crystal, symmetry, system, method, remark, substitution energy [eV]
Sn3Si5C6Ge2, P1, "nitrogen replacing carbon (N_C) (site 4 of 6), 1 of 12 replaced", LDA, doubtful: it includes the strain energy of another functional's geometry, -1.2